First-principles data

Q: What does harmonic transition-state theory on RPBE//rev-vdW-DF2 give for CH3C(C)C(CH)CH2(ads) → CH3C(C)C(C)CH2(ads) + H(ads) on the Ru(10-15) surface?
A: The log10 of the reverse rate constant in s⁻¹ at 300 °C, per site at unit coverages is 5.4.

Q: What does harmonic transition-state theory on RPBE//rev-vdW-DF2 give for the reaction Ti(CH3CH(CH3)OH)(CH3CH(CH3)O)N* → Ti(CH3CH(CH3)O)N* + CH3CH(CH3)OH* on N/Ti-terminated TiN(100) (remark: a lower minimum than the products' lies just after the saddle)?
A: The log10 of the reverse rate constant in s⁻¹ at 300 °C, per site at unit coverages is 11.0.

Task: estimate the harmonic transition-state theory on r2SCAN+rVV10//rev-vdW-DF2 result for AlCl3(ads) → AlCl2(ads) + Cl(ads) on the W(110) surface (remark: the same calculation in rev-vdW-DF2 missed its lab check on barriers; a pose with a barely broken bond is lower; it probably has a faster way to split).
Answer: log10 of the reverse rate constant in s⁻¹ at 300 °C, per site at unit coverages 9.7

Task: estimate the harmonic transition-state theory on optB88-vdW//rev-vdW-DF2 result for Al(CH3)3(a) + MoO2I2(a) → Al(CH3)3I(a) + MoO2I(a) on a Mo(110) surface (remark: the same calculation in rev-vdW-DF2 missed its lab check on barriers; an adsorbate has partly split; a pose with a barely broken bond is lower; a bond is so stretched that an adsorbate may be little more than its pieces; close to its periodic image, so may depend on the cell's size; only an estimate, as no saddle converged).
Answer: log10 of the reverse rate constant in s⁻¹ at 300 °C, per site at unit coverages 7.8

Task: estimate the harmonic transition-state theory on rev-vdW-DF2 result for *BH2OC(CF3)(CHC(CF3)(O)) dissociation to *hfac + *BH2 on Rh(111) (hfac: hexafluoroacetylacetonate) (remark: this method missed its lab check on barriers; the barrier may be far too high, as the path may not begin at the reactant's lowest pose).
Answer: log10 of the reverse rate constant in s⁻¹ at 300 °C, per site at unit coverages 8.0 and log10 of the reactive uptake coefficient per gas-surface collision at T = 300 °C 0.0

Task: estimate the harmonic transition-state theory on rev-vdW-DF2 result for SiI4* → SiI3* + I* on the Si-terminated tetragonal MoSi2(112) surface (remark: this method missed its lab check on barriers; the saddle is mainly another motion than the bond's breaking).
Answer: log10 of the reverse rate constant in s⁻¹ at 300 °C, per site at unit coverages 3.4 and log10 of the reactive uptake coefficient per gas-surface collision at T = 300 °C 0.0

Task: estimate the harmonic transition-state theory on rev-vdW-DF2 result for the dissociation of adsorbed Nb(CH3)3Cl2 into adsorbed Nb(CH3)2Cl2 and CH3 on the Si-terminated NbSi2(10-12) surface (remark: this method missed its lab check on barriers; the surface itself rearranges).
Answer: log10 of the reverse rate constant in s⁻¹ at 300 °C, per site at unit coverages -2.7

Q: What does harmonic transition-state theory on rev-vdW-DF2 give for *Al(CH3CH(CH2)CH3)3Cl → *Al(CH3CH(CH2)CH3)2Cl + *CH3CH(CH2)CH3 on Al3Ta(110) (Al-terminated) (remark: this method missed its lab check on barriers; a pose with a barely broken bond is lower; an earlier saddle may be higher; only an estimate, as no saddle converged; further bonds break past the saddle)?
A: The log10 of the reverse rate constant in s⁻¹ at 300 °C, per site at unit coverages is 4.2.